formula, symmetry, case, method, remark, result
"the aqueous cleavage of the Si-C bond of Si(OH)3-CH=CH2 (a cluster model of a low-k film, as made or after a plasma) by HF", -, "3 further explicit waters, etchant at 1 mol/L, associative path", r²SCAN-D4/SMD//B3LYP-D4, this method missed its lab check; the change with temperature is unreliable, log10(k_Eyring/s⁻¹) per bond at 80 °C with 1 mol/L etchant -5.3
InGaZnO4, P2/m, "vacancy of In next to a vacancy of O, Ga and Zn ordered in rows, charge -1, on the O site with 1 Zn at 1.98 Å and 3 In at 2.15 to 2.17 Å and the In site with 6 O at 2.15 to 2.21 Å, atom: In with 5 O at 2.08 to 2.23 Å, 2.4 Å from the defect", PBEsol ΔSCF on r²SCAN geometries, "such values missed their lab check, which had only other elements", In 3d XPS chemical shift vs. the equivalent site in the defect-free crystal 0.09 eV; In 3d BE shift referenced to the mean over In sites in the pristine host 0.07 eV
amorphous indium gallium zinc oxide with an atomic ratio of In:Ga:Zn = 1:3:2, -, "O atom (bonded to 2 In, 1 Ga and 1 Zn at 1.85 to 2.32 Å), defect-free, quenched sample 7", LAK on r²SCAN geometries, such values missed their lab check; a learned potential made the glass, NQCC C_Q for ¹⁷O -2.65 MHz
isolated system of two neutral indium atoms, -, "lowest electronic state found, head-on collision, by centre-of-mass energy", scalar-relativistic r²SCAN, not checked against measurements, distance of closest approach r0 at E = 1 eV 2.123 Å; distance of closest approach r0 at E = 3 eV 1.987 Å; distance of closest approach r0 at E = 10 eV 1.758 Å; distance of closest approach r0 at E = 30 eV 1.511 Å; distance of closest approach r0 at E = 100 eV 1.236 Å; distance of closest approach r0 at E = 300 eV 0.980 Å
clean TiN(100) surface, -, "tetrakis(dimethylamido)hafnium adsorbed on a full inhibitor layer of 3-hexyne (bound by hexyne → C6H9* + ½ H2; 2.8 per nm²), 1.78 nm² cell", rev-vdW-DF2//r²SCAN+rVV10, not checked against measurements; its electronic state is in doubt, "molecular adsorption energy, E(surface + molecule) − E(surface) − E(molecule) -0.60 eV"
reaction H2* + Cl* → HCl* + H* on Al/Ni-terminated NiAl(110) precovered with 8.5 Cl per nm², -, 0.94 nm² cell, rev-vdW-DF2, "the barrier may be too high, as the path starts above the reactants' lowest state; the layer rearranges into a higher form than its reference, and a lower one may exist", "transition-state H–H bond length for the bond being broken 1.29 Å; forming H-Cl bond distance at the TS 1.40 Å; ν_imag of the transition state (magnitude, slab frozen) 210 cm⁻¹; net charge on the adsorbate at the saddle point (Bader partitioning) -0.43 e; zero-point energy correction to the forward activation energy 0.03 eV"
titanium disilicide (TiSi2), Fddd, "isolated 1.7 nm thick (001) slab, with a the shortest axis and c the longest, 8 atomic layers, with 5.1 F atoms/nm² adsorbed in an ordered layer on the top face, 300 K, current along [100]", DFT-r2SCAN, not checked against measurements, ballistic electrical conductance per unit transverse length 10.0 G₀/nm; G_ballistic/A 0.457 ×10¹⁵ S/m²; ballistic conductance per area normalized to the bulk value 0.682; ratio of electrical conductivity to that of the bulk for a common constant relaxation time 0.505; ballistic conductance ratio G/G_clean (same crystallographic direction) 0.877
gaseous CHF2CHF, -, "name: 1,2,2-trifluoroethyl radical", binary-encounter-Bethe (BEB) theory on Hartree-Fock orbitals with an ωB97M-V threshold, -, peak electron-impact total ionization cross section (TICS) 6.54 Å²